Computed values

Within ωB97X-D3(BJ), the reactant complex of the gas-phase silylation Ni(tmeda)Cl2 + SiHCl3 → Ni(SiCl3)(tmeda)Cl + HCl (triplet; tmeda: tetramethylethylenediamine) is found to have a distance between the Ni and Cl atoms whose bond is broken in the reaction of 2.24 angstrom, a Mayer bond order for the nickel–chlorine bond that undergoes cleavage in the reaction of 0.75, a distance between the H and Si atoms whose bond is broken in the reaction of 1.46 angstrom, a Mayer bond order for the hydrogen–silicon bond that undergoes cleavage in the reaction of 0.95, a Ni–Si separation for the bond created by the reaction of 4.25 angstrom and a Ni–Si Mayer BO (bond made in the reaction) of 0.00.
Within ωB97X-D3(BJ), the transition state of the gas-phase protolysis NiCl2 + HN(CH3)2 → Ni(N(CH3)2)Cl + HCl (triplet path) is found to have a length of the breaking Ni–Cl bond of 2.55 angstrom, a Mayer bond order of the breaking Ni–Cl bond of 0.32, a length of the breaking H–N bond of 1.76 angstrom, a Mayer bond order of the breaking H–N bond of 0.11, an incipient Ni–N bond distance of 1.83 angstrom and a Mayer bond order of the incipient Ni···N bond of 0.91.
Within ωB97X-D3(BJ), the gas-phase ligand exchange Ni(C2H5)Cl + Zn(C2H5)2 → Ni(C2H5)2 + Zn(C2H5)Cl is found to have an internuclear separation of the reacting Ni–Cl bond in the first reactant of 2.06 angstrom, a Mayer bond order of the first reactant's reacting nickel–chlorine bond of 0.93, a Hirshfeld charge of Ni in the first reactant of 0.14 e, a length of the reacting Zn–C bond in the second reactant of 1.96 angstrom, a MBO of the reacting Zn–C bond in reactant 2 of 0.97 and a Hirshfeld charge at the Zn center of the second reactant of 0.48 e.
Within ωB97X-D3(BJ), gas-phase ligand exchange between NiCl$_{2}$ and AlI$_{3}$ to form NiClI and AlClI$_{2}$ is found to have an internuclear separation of the reacting Ni–Cl bond in the first reactant of 2.07 angstrom, a Mayer bond order of the first reactant's reacting nickel–chlorine bond of 1.15, a Hirshfeld charge of Ni in the first reactant of 0.41 e, a length of the reacting Al–I bond in the second reactant of 2.43 angstrom, a MBO of the reacting Al–I bond in reactant 2 of 1.29 and a Hirshfeld charge at the Al center of the second reactant of 0.35 e.